We ran PBEsol, harmonic on K$_2$AgAsSe$_4$ (I-42m) (element: Ag) and found that its root-mean-square displacement of Ag along one axis at 298 K by PBEsol is 0.228 Å.

We ran HSE06 on TlPbF3 (R3c) and found that its calculated least direct gap is 4.78 eV.